Calculations on perovskite GdScO3 ((001) film at +3% biaxial strain, space group Cc, pseudocubic axes a ≤ b) with PBEsol on r2SCAN+rVV10 geometries (remark: not checked against measurements) yield a mean Born effective charge of O along a of -2.61 e, a mean Born effective charge of O along b of -2.61 e and a mean Born effective charge of O along c of -2.63 e.